Calculations on tetragonal Sn1 Sr3 Te4 in I4/mmm (gap: HSE06, wavelength: 589, thickness: 500) with r2SCAN with spin-orbit coupling, by independent particles and with the shift to HSE06's gap (remark: rough) yield an absorption coefficient at 589 nm with SOC of 60.77 per μm.